Computed values

B3LYP-D4/C-PCM with 12 explicit outer waters gives the [Al(C$_3$H$_7$NO$_2$)(OH)(H$_2$O)$_4$]²⁺ complex in water (octahedral, singlet, ligand bound by 1 carboxyl O, protonated at amine N; ligand, in any protonation state: L-alaninate) a ⟨r(Al–O_carboxyl)⟩ of 1.886 Å, a mean Al–O(hydroxo) distance of 1.820 Å, an average Al–O$_w$ bond distance of 1.948 Å, a count of donated hydrogen bonds to outer-sphere water of 9 and a number of hydrogen bonds donated to the solute by outer-shell water molecules of 5.